Computed values

| Crystal | Symmetry | Theory | Average DOS within approximately ±0.2 eV of the Fermi level [states/eV per atom] | Average Fermi velocity [10⁵ m/s] |
|---|---|---|---|---|
| tantalum(II) oxide | P4/nmm | r²SCAN+rVV10 | 0.623 | 3.864 |